Simulation summary

bis(N,N'-diisopropylacetamidinato)cobalt adsorbed on hydroxylated α-Al2O3(0001), with 15.3 bridging OH per nm², not dissociated, surface concentration 0.73E14 cm-2 by RPBE-D3//r2SCAN+rVV10 (remark: not checked against measurements) -> adsorption energy, negative when adsorption is favourable -1.29 eV